[r²SCAN+U with the gap of HSE06, with independent particles] CrO5Ti2 (P-1): optical constant k of the film at 365 nm = 0.18, film refractive index at 365 nm = 2.37
[r²SCAN, with independent particles] Sc2ZnN (Cmcm): optical constant k of the film at 365 nm = 1.76, film refractive index at 365 nm = 2.05